r2SCAN gives SnGe2N4 in P2_1/m, No. 11 (biaxially strained by -0.5% in the (100) plane) a first-shell N bond distance (max.) of 2.050 angstrom and an out-of-plane strain ε⊥ for the (100) orientation of 0.478 %.

PBEsol predicts that Hf3Nb5N8 in Fmm2, No. 42 (biaxially strained by +1.5% in the (001) plane) has a first-shell N bond distance (max.) of 2.259 angstrom and an out-of-plane strain ε⊥ for the (001) orientation of -0.917 %.

PBE predicts that YAl2GaN4 in Cmmm (+3% biaxial strain in the (010) plane) has a first-shell N bond distance (max.) of 2.325 angstrom and an out-of-plane strain ε⊥ for the (010) orientation of -2.906 %.

LDA predicts that wurtzite-derived magnesium germanium nitride (biaxially strained by +1% in the (100) plane) has a first-shell N bond distance (max.) of 2.100 angstrom and an out-of-plane strain ε⊥ for the (100) orientation of -0.750 %.